Calculated properties

Q: What does DFT (r2SCAN) give for an orthorhombic BeSiN2(010) slab (space group Pna2_1, orthorhombic) (film 14.4 angstroms in thickness)?
A: The conduction band minimum below the vacuum level is 2.7 eV.

Q: What does DFT (r2SCAN) give for an orthorhombic CaPbO3(001) slab (film 11.3 angstroms in thickness)?
A: The conduction band minimum below the vacuum level is 5.2 eV.

Q: What does hybrid DFT (HSE06) give for a SrGeN2(110) slab (space group I-42d, tetragonal) (film 8.0 angstroms in thickness)?
A: The conduction band minimum below the vacuum level is 1.7 eV.

Q: What does HISS+SOC give for an Y2ScGaN4(010) slab (space group C2/m, monoclinic) (film 6.5 angstroms in thickness)?
A: The conduction band minimum below the vacuum level is 1.6 eV.

Q: What does r2SCAN+rVV10 give for P substituting for C in a sheet of CoC4N2H4Cl2 (1 in 8) (remark: doubtful)?
A: The conduction band minimum below the vacuum level is 4.6 eV.

Q: What does hybrid DFT (HSE06) give for a Zn3SSe2(100) slab (space group I-4m2, tetragonal) (film 7.8 angstroms in thickness)?
A: The conduction band minimum below the vacuum level is 3.4 eV.

Task: estimate the hybrid DFT (HSE06) result for a 2D slab of Sn3S5Se (remark: doubtful).
Answer: conduction band minimum below the vacuum level 4.9 eV

Q: What does DFT (r2SCAN) give for an InAlAsSb(110) slab (space group Pmn2_1, orthorhombic) (film 7.5 angstroms in thickness)?
A: The conduction band minimum below the vacuum level is 3.7 eV.

Task: estimate the SG4 result for a neutral S vacancy (6-fold site) in a sheet of CaBi2S4 (28-atom cell) (remark: doubtful).
Answer: conduction band minimum below the vacuum level 5.0 eV

Q: What does PBE0@PBE give for a 2D slab of Ga2TeSe (space group P3m1, trigonal) (2-layer) (remark: doubtful)?
A: The conduction band minimum below the vacuum level is 3.2 eV.

Task: estimate the DFT (LDA) result for a 2D slab of Mo3S2Se4 (space group Cm, monoclinic) (1 ML) (remark: doubtful).
Answer: conduction band minimum below the vacuum level 4.1 eV

Q: What does HSE12s+SOC give for a Tl4InBr5(100) slab (space group I4/m, tetragonal) (film 10.3 angstroms in thickness)?
A: The conduction band minimum below the vacuum level is 2.8 eV.